Computed values

| formula | symmetry | system | theory | result |
|---|---|---|---|---|
| Ti4VN5 | R-3m | +0.75% biaxial strain in the (11-20) plane | GFN1-xTB (tight binding) | energy relative to the unstrained cell 1.137 meV/atom; mean in-plane stress, positive in tension 2.495 GPa |
| Ga3AsP2O12 | C2 | +1.6% biaxial strain in the (001) plane, other dimensions held | r2SCAN | energy relative to the unstrained cell 0.949 meV/atom; mean in-plane stress, positive in tension 1.236 GPa |
| La2ZnTi3O10 | I-4m2 | +1% biaxial strain in the (001) plane, other dimensions held | SevenNet-l3i5 (machine-learned potential) | energy relative to the unstrained cell 2.833 meV/atom; mean in-plane stress, positive in tension 3.501 GPa |
| GeCSe4 | Cc | +3.38% shear strain between [100] and [010] | PBE | energy relative to the unstrained cell 1.353 meV/atom; shear stress 0.463 GPa |
| Si2GeSn | R3m | +3% shear strain between [11-20] and [0001] | GFN1-xTB (tight binding) | energy relative to the unstrained cell 1.804 meV/atom; shear stress 0.763 GPa |
| Ba2ZrPbO6 | P4/mmm | -1.5% uniaxial strain along [001] | PW91 | energy relative to the unstrained cell 2.488 meV/atom; uniaxial stress, positive in tension -3.326 GPa |
| TiSnS4 | Pc | -1.2% biaxial strain in the (001) plane | PBEsol | energy relative to the unstrained cell 2.288 meV/atom; mean in-plane stress, positive in tension -1.352 GPa |
| CoPtSi2 | Pmc21 | +2.25% biaxial strain in the (001) plane | MACE-MPA-0 (machine-learned potential) | energy relative to the unstrained cell 13.04 meV/atom; mean in-plane stress, positive in tension 6.698 GPa |